Formula, Symmetry, Functional, Result
Co₅Sn₇, I4mm, r2SCAN meta-GGA, Co 3d partial density of states at the Fermi level per eV per Co atom 0.65; Sn 5s partial density of states at the Fermi level per eV per Sn atom 0.038; Sn 5p partial density of states at the Fermi level per eV per Sn atom 0.15
Ti₄CoPd₃, P4/mmm, r2SCAN meta-GGA, Ti 3d partial density of states at the Fermi level per eV per Ti atom 1.22; Co 3d partial density of states at the Fermi level per eV per Co atom 0.30; Pd 4d partial density of states at the Fermi level per eV per Pd atom 0.28
ZrAg₂Zn, P4mm, r2SCAN meta-GGA, Zr 4d partial density of states at the Fermi level per eV per Zr atom 1.82; Ag 4d partial density of states at the Fermi level per eV per Ag atom 0.064; Zn 3d partial density of states at the Fermi level per eV per Zn atom 0.021
Sc2ZrNiCu2In3, Amm2, r2SCAN meta-GGA, Sc 3d partial density of states at the Fermi level per eV per Sc atom 0.71; Zr 4d partial density of states at the Fermi level per eV per Zr atom 1.22; Ni 3d partial density of states at the Fermi level per eV per Ni atom 0.31; Cu 3d partial density of states at the Fermi level per eV per Cu atom 0.12; In 5s partial density of states at the Fermi level per eV per In atom 0.016; In 5p partial density of states at the Fermi level per eV per In atom 0.24
Y₂Zn₃Sn, Fmmm, r2SCAN meta-GGA, Y 4d partial density of states at the Fermi level per eV per Y atom 1.17; Zn 3d partial density of states at the Fermi level per eV per Zn atom 0.013; Sn 5s partial density of states at the Fermi level per eV per Sn atom 0.008; Sn 5p partial density of states at the Fermi level per eV per Sn atom 0.13
MgPt₂Zn₂, C2/m, r2SCAN meta-GGA, Pt 5d partial density of states at the Fermi level per eV per Pt atom 0.23; Zn 3d partial density of states at the Fermi level per eV per Zn atom 0.008
Ti₅Sn₃B, P6₃/mcm, r2SCAN meta-GGA, Ti 3d partial density of states at the Fermi level per eV per Ti atom 1.15; Sn 5s partial density of states at the Fermi level per eV per Sn atom 0.004; Sn 5p partial density of states at the Fermi level per eV per Sn atom 0.12; B 2p partial density of states at the Fermi level per eV per B atom 0.16
MgNi4Al8, I4/mmm, r2SCAN meta-GGA, Ni 3d partial density of states at the Fermi level per eV per Ni atom 0.34; Al 3p partial density of states at the Fermi level per eV per Al atom 0.25
Lu₅Au₂Te₂, Cmce, r2SCAN+rVV10, Lu 5d partial density of states at the Fermi level per eV per Lu atom 1.02; Lu 4f partial density of states at the Fermi level per eV per Lu atom 0.002; Au 5d partial density of states at the Fermi level per eV per Au atom 0.060; Te 5s partial density of states at the Fermi level per eV per Te atom 0.015; Te 5p partial density of states at the Fermi level per eV per Te atom 0.086
HfAuZn, P6̄m2, r2SCAN meta-GGA, Hf 5d partial density of states at the Fermi level per eV per Hf atom 1.19; Au 5d partial density of states at the Fermi level per eV per Au atom 0.10; Zn 3d partial density of states at the Fermi level per eV per Zn atom 0.014
RbK₂PuI₈, P1̄, r2SCAN+U, Pu 6d partial density of states at the Fermi level per eV per Pu atom 0.001; Pu 5f partial density of states at the Fermi level per eV per Pu atom 3.60; I 5p partial density of states at the Fermi level per eV per I atom 0.10
Ag2NbF8, C2/m, r2SCAN+rVV10, Ag 4d partial density of states at the Fermi level per eV per Ag atom 0.41; Nb 4d partial density of states at the Fermi level per eV per Nb atom 0.005; F 2p partial density of states at the Fermi level per eV per F atom 0.044
La₈IrIn₂, C2/m, r2SCAN meta-GGA, La 5d partial density of states at the Fermi level per eV per La atom 0.96; La 4f partial density of states at the Fermi level per eV per La atom 0.12; Ir 5d partial density of states at the Fermi level per eV per Ir atom 0.33; In 5s partial density of states at the Fermi level per eV per In atom 0.018; In 5p partial density of states at the Fermi level per eV per In atom 0.21
La₂Ga₆Al, P3̄m1, r2SCAN meta-GGA, La 5d partial density of states at the Fermi level per eV per La atom 0.34; La 4f partial density of states at the Fermi level per eV per La atom 0.087; Ga 4s partial density of states at the Fermi level per eV per Ga atom 0.047; Ga 4p partial density of states at the Fermi level per eV per Ga atom 0.18; Al 3p partial density of states at the Fermi level per eV per Al atom 0.097
IrZn4, C2/c, r2SCAN meta-GGA, Ir 5d partial density of states at the Fermi level per eV per Ir atom 0.62; Zn 3d partial density of states at the Fermi level per eV per Zn atom 0.009
VRu₂Rh₅, Fmm2, r2SCAN meta-GGA, V 3d partial density of states at the Fermi level per eV per V atom 1.14; Ru 4d partial density of states at the Fermi level per eV per Ru atom 1.18; Rh 4d partial density of states at the Fermi level per eV per Rh atom 0.90
V₄C, I4₁/amd, r2SCAN meta-GGA, V 3d partial density of states at the Fermi level per eV per V atom 0.60; C 2p partial density of states at the Fermi level per eV per C atom 0.050
Ti₆Sn₂N, Fm3̄m, r2SCAN meta-GGA, Ti 3d partial density of states at the Fermi level per eV per Ti atom 0.65; Sn 5s partial density of states at the Fermi level per eV per Sn atom 0.004; Sn 5p partial density of states at the Fermi level per eV per Sn atom 0.070; N 2p partial density of states at the Fermi level per eV per N atom 0.024
Ti₆RhZn, Pm3̄, r2SCAN meta-GGA, Ti 3d partial density of states at the Fermi level per eV per Ti atom 0.89; Rh 4d partial density of states at the Fermi level per eV per Rh atom 0.25; Zn 3d partial density of states at the Fermi level per eV per Zn atom 0.025
Pd₇CuP₂, I4/mmm, r2SCAN meta-GGA, Pd 4d partial density of states at the Fermi level per eV per Pd atom 0.31; Cu 3d partial density of states at the Fermi level per eV per Cu atom 0.30; P 3p partial density of states at the Fermi level per eV per P atom 0.52
Ca₂ZnGa₂, C2/m, r2SCAN meta-GGA, Ca 3d partial density of states at the Fermi level per eV per Ca atom 0.52; Zn 3d partial density of states at the Fermi level per eV per Zn atom 0.014; Ga 4s partial density of states at the Fermi level per eV per Ga atom 0.031; Ga 4p partial density of states at the Fermi level per eV per Ga atom 0.86
Na₃Cd₃OsO₈, R3̄m, r2SCAN meta-GGA, Cd 4d partial density of states at the Fermi level per eV per Cd atom 0.023; Os 5d partial density of states at the Fermi level per eV per Os atom 2.01; O 2p partial density of states at the Fermi level per eV per O atom 0.30
Cu6Au5Zn, Immm, r2SCAN meta-GGA, Cu 3d partial density of states at the Fermi level per eV per Cu atom 0.093; Au 5d partial density of states at the Fermi level per eV per Au atom 0.082; Zn 3d partial density of states at the Fermi level per eV per Zn atom 0.007
RhPdPt2, P4/mmm, r2SCAN meta-GGA, Rh 4d partial density of states at the Fermi level per eV per Rh atom 1.79; Pd 4d partial density of states at the Fermi level per eV per Pd atom 0.99; Pt 5d partial density of states at the Fermi level per eV per Pt atom 1.19
FeTi₃Te₆, R3̄, r2SCAN meta-GGA, Fe 3d partial density of states at the Fermi level per eV per Fe atom 0.74; Ti 3d partial density of states at the Fermi level per eV per Ti atom 0.71; Te 5s partial density of states at the Fermi level per eV per Te atom 0.011; Te 5p partial density of states at the Fermi level per eV per Te atom 0.092
Fe₁₅Si, Pm3̄m, r2SCAN meta-GGA, Fe 3d partial density of states at the Fermi level per eV per Fe atom 0.45; Si 3p partial density of states at the Fermi level per eV per Si atom 0.22
Y₃AgAu, Cmcm, r2SCAN meta-GGA, Y 4d partial density of states at the Fermi level per eV per Y atom 0.65; Ag 4d partial density of states at the Fermi level per eV per Ag atom 0.052; Au 5d partial density of states at the Fermi level per eV per Au atom 0.064
MgRhAuZn, Pmmm, r2SCAN meta-GGA, Rh 4d partial density of states at the Fermi level per eV per Rh atom 0.36; Au 5d partial density of states at the Fermi level per eV per Au atom 0.024; Zn 3d partial density of states at the Fermi level per eV per Zn atom 0.005
Mo₆Fe₇ mu phase, -, r2SCAN meta-GGA, Mo 4d partial density of states at the Fermi level per eV per Mo atom 0.95; Fe 3d partial density of states at the Fermi level per eV per Fe atom 0.81
Sc₂HfZn₅, I4/mmm, r2SCAN meta-GGA, Sc 3d partial density of states at the Fermi level per eV per Sc atom 1.11; Hf 5d partial density of states at the Fermi level per eV per Hf atom 0.55; Zn 3d partial density of states at the Fermi level per eV per Zn atom 0.012
Mg₄Ir₂GeSi, P6̄m2, r2SCAN meta-GGA, Ir 5d partial density of states at the Fermi level per eV per Ir atom 0.28; Ge 4s partial density of states at the Fermi level per eV per Ge atom 0.037; Ge 4p partial density of states at the Fermi level per eV per Ge atom 0.31; Si 3p partial density of states at the Fermi level per eV per Si atom 0.31
NaAg₂OsBr₈, P2/m, r2SCAN+rVV10, Ag 4d partial density of states at the Fermi level per eV per Ag atom 0.34; Os 5d partial density of states at the Fermi level per eV per Os atom 0.79; Br 4p partial density of states at the Fermi level per eV per Br atom 0.25